Calculated properties

With r2SCAN, we obtain for MgGa2C2 (P-3m1) a calculated minimum direct band gap of 2.37 eV.

With HSE06, we obtain for GeHfO₆Zn₂ (C2/m, monoclinic) a calculated minimum direct band gap of 4.22 eV and a theoretical density of 6.39 g/cm^3.

Calculations on BaMn₂PSb (I4mm, tetragonal) with HSE06 yield a calculated minimum direct band gap of 0.82 eV.

With r2SCAN+U, we obtain for Co₂Fe₆O₂₀P₃V (Pm, monoclinic) a calculated minimum direct band gap of 1.30 eV.

With HSE06, we obtain for Cs2ZnGe4S10 (I-4) a calculated minimum direct band gap of 3.94 eV, a theoretical density of 2.97 g/cm^3 and an E_hull (compound itself excluded from the hull) of 8 meV atom⁻¹.

With HSE06, we obtain for Cu₅O₄ (P-1, triclinic) a calculated minimum direct band gap of 2.23 eV, a theoretical density of 6.37 g/cm^3 and an E_hull (compound itself excluded from the hull) of 70 meV atom⁻¹.

Calculations on Cs₂HgSn (Cmcm, orthorhombic) with HSE06 yield a calculated minimum direct band gap of 0.74 eV and a calculated band gap with SOC of 0.72 eV.

With HSE06, we obtain for ilmenite-type TiSnO3 (R-3) a calculated minimum direct band gap of 2.35 eV.

With HSE06, we obtain for IrLi₄O₄ (P2/c, monoclinic) a calculated minimum direct band gap of 1.31 eV.

With r2SCAN+rVV10, we obtain for InSe (P4₂/m, tetragonal) a calculated minimum direct band gap of 1.54 eV. When InSe (hexagonal layered) is measured, the smallest direct gap is 1.4 eV.

With r2SCAN, we obtain for Gd₂O₅Sr₂ (C2/m, monoclinic) a calculated minimum direct band gap of 4.15 eV.

With HSE06, we obtain for RbK2LiGe3Si (Pnma) a calculated minimum direct band gap of 2.08 eV and a calculated band gap with SOC of 1.91 eV.

With r2SCAN, we obtain for BeCd₂O₃ (P6₃/mcm, hexagonal) a calculated minimum direct band gap of 1.61 eV.

With r2SCAN+U, we obtain for CuNiO₆Ru₂ (P-1, triclinic) a calculated minimum direct band gap of 0.37 eV.

Calculations on Cu2MgSiSe4 (I-4) with HSE06 yield a calculated minimum direct band gap of 2.15 eV.

With r2SCAN+U, we obtain for CoNiO₄Y (P2₁/m, monoclinic) a calculated minimum direct band gap of 1.42 eV.

Calculations on As₃F₂₀Fe₂H₃O₂ (C2/m, monoclinic) with r2SCAN+U+rVV10 yield a calculated minimum direct band gap of 3.19 eV.

Calculations on AlLa₃O₉Sc₂ (C2/c, monoclinic) with SCAN yield a calculated minimum direct band gap of 4.74 eV.

Calculations on AsSb (Pnma, orthorhombic) with r2SCAN yield a calculated minimum direct band gap of 0.37 eV.

Calculations on B34O9S28 (P1) with HSE06 yield a calculated minimum direct band gap of 3.48 eV.

With HSE06, we obtain for F₄Te (P4₁, tetragonal) a calculated minimum direct band gap of 5.96 eV.

With r2SCAN+rVV10, we obtain for BiGeO₇Ru (P2₁, monoclinic) a calculated minimum direct band gap of 0.49 eV.

Calculations on Fe3VO7 (R3m) with r2SCAN+U yield a calculated minimum direct band gap of 2.66 eV.

Calculations on BeCdO₂ (I-42d, tetragonal) with r2SCAN yield a calculated minimum direct band gap of 2.01 eV.

With HSE06, we obtain for Cs₄CuGaPo₄ (I222, orthorhombic) a calculated minimum direct band gap of 1.77 eV.

Calculations on Sb₂Se₅Si (P-1, triclinic) with HSE06+D3 yield a calculated minimum direct band gap of 2.07 eV and a theoretical density of 5.01 g/cm^3.

With HSE06, we obtain for Cs₂S (Fm-3m, cubic) a calculated minimum direct band gap of 3.47 eV.

With r2SCAN, we obtain for Cu₄HfO₄ (Pcca, orthorhombic) a calculated minimum direct band gap of 1.64 eV.

With r2SCAN, we obtain for NbO₅Sc₂ (P1, triclinic) a calculated minimum direct band gap of 1.01 eV.

With HSE06, we obtain for α-GeMn₂O₄ a calculated minimum direct band gap of 2.90 eV, a calculated band gap with SOC of 2.90 eV, a theoretical density of 4.79 g/cm^3 and an E_hull (compound itself excluded from the hull) of -19 meV atom⁻¹. When it is measured, the density is 4.82 g/cm³ (α, olivine type, X-ray density).

With HSE06, we obtain for MgMo₃O₆ (Cm, monoclinic) a calculated minimum direct band gap of 1.15 eV.

Calculations on BiFe₃O₆ (C2/c, monoclinic) with r2SCAN+U+rVV10 yield a calculated minimum direct band gap of 2.57 eV.